| formula | space group | system | functional | remark | result |
|---|---|---|---|---|---|
| tetragonal Sb₂S₂Te | I4/mmm | - | r²SCAN-L | - | formation energy from the elements -0.03 eV atom⁻¹ |
| trigonal ordered Hf₀.₈Ti₀.₂S₀.₂Se₁.₈ | P3m1 | - | r²SCAN+D3(BJ) | - | volume per atom 24.3 Å3/atom |
| monoclinic ordered In₀.₄Ga₀.₄Al₀.₂Sb | C2 | - | DFT (r2SCAN) | - | volume per atom 31.4 Å3/atom |
| trigonal NaCuBrI | P3m1 | - | QSGW | - | calculated band gap 4.32 eV |
| hexagonal HfO | P6̄2m | - | DFT-PBEsol | - | bulk modulus B 226 GPa |
| cubic NaBaHgSb | F4̄3m | - | DFT (r2SCAN) | - | Hill shear modulus 10.52 GPa; E_VRH 27.98 GPa; second-order elastic constant C11 49.53 GPa; second-order elastic constant C12 16.52 GPa; second-order elastic constant C44 7.71 GPa |
| Ba6Pt5O15 | R32 | on the lattice of Ba6Ni5O15 | DFT (r2SCAN) | - | nearest-neighbor distance averaged over all atoms 2.101 Å; ⟨d_NN⟩ (Pt site, 6-fold coordination) 2.059 Å |
| cubic Au₂CuSn | Fm3̄m | - | DFT-PBEsol | - | formation energy from the elements -0.03 eV atom⁻¹ |
| orthorhombic Au₄NiGa | Cmmm | - | DFT-PBEsol | - | electronic DOS in a window of about ±0.2 eV centered on the Fermi energy 0.393 states/eV per atom; Hill shear modulus 27.54 GPa; E_VRH 78.30 GPa; isotropic Poisson ratio (VRH) 0.422; aggregate compressional wave velocity V_P 3.527 km s⁻¹; S-wave velocity of the polycrystalline material 1.297 km s⁻¹ |
| tetragonal NbTi₆Mo | P4/mmm | - | DFT (r2SCAN) | - | electronic DOS in a window of about ±0.2 eV centered on the Fermi energy 1.914 states/eV per atom |
| orthorhombic LaAlC | Cmcm | - | rMS-RPBEl | - | electronic DOS in a window of about ±0.2 eV centered on the Fermi energy 0.182 states/eV per atom |
| rhombohedral Ba₂PdTe | R3̄m | - | DFT (r2SCAN) | - | m_e* 0.29 m_e |
| monoclinic Hf₂Ag₂ZnF₁₄ | C2/m | - | hybrid DFT (HSE06) | - | ρ_calc 5.472 g/cm^3; nearest-neighbor distance averaged over all atoms 2.022 Å; a 9.043 Å; b lattice parameter 6.644 Å; lattice parameter c 9.133 Å; conventional-cell β 90.30 deg |
| monoclinic VF₃ | C2/m | - | PBEsol+DMFT | - | largest paramagnetic-state d-shell local moment at long times 1.964 μ_B; highest instantaneous on-site magnetic moment of the d electrons 2.082 μ_B |
| C7H6N4O | P-1 | - | rVV10 | doubtful: the cell isn't fully relaxed | calculated minimum vertical band gap 2.024 eV |
| rhombohedral BaRa₂In₃Si₃H₃ | R3 | - | DFT-PBEsol | - | m_e* 0.27 m_e |
| scheelite-type LaAsO₄ | - | - | DFT (r2SCAN) | - | calculated band gap 4.95 eV |
| trigonal AlSnO₃ | P3̄1m | - | r²SCAN+D3(BJ) | - | formation energy from the elements -2.44 eV atom⁻¹ |
| monoclinic C₁₀H₁₀O₂S₂ | C2/c | under biaxial strain of -1.5% in the (010) plane | r²SCAN+D3(BJ) | - | E_strain 0.529 meV atom⁻¹; average of the two in-plane principal stresses (tension taken as positive) -0.577 GPa |
| cubic VS₂ | Pa3̄ | up-up-down-down magnetic structure | DFT-PBEsol | - | net spin moment 0.00 μ_B/atom |
| triclinic BaSi₇P₁₀ | P1 | under biaxial strain of +1.6% in the (001) plane | PET-OMat-S (machine-learned potential) | - | volume per atom 21.3 Å3/atom |
| tetragonal PtCu₃ | P4/nmm | under biaxial strain of +2.4% in the (001) plane | MS2 | - | electronic DOS in a window of about ±0.2 eV centered on the Fermi energy 0.480 states/eV per atom |
| triclinic AlPS₂Se₂ | P1 | - | MACE-MPA-0 (machine-learned potential) | - | Hill shear modulus 12.36 GPa; E_VRH 30.62 GPa; isotropic Poisson ratio (VRH) 0.239; aggregate compressional wave velocity V_P 3.450 km s⁻¹; S-wave velocity of the polycrystalline material 2.020 km s⁻¹; Debye characteristic temperature from elastic data 226.3 K |
| orthorhombic Ba₂SnSTe₂Se | Immm | - | PET-MAD-S 1.6 (machine-learned potential) | - | formation energy from the elements -1.41 eV atom⁻¹ |